Simulation summary

HgPb2Sn (Cm) by r²SCAN (remark: doubtful: it includes the strain energy of another functional's geometry) -> excess enthalpy over a mechanical mixture of C2/m Pb3Sn and C2/m Hg3Sn 6.342 meV/atom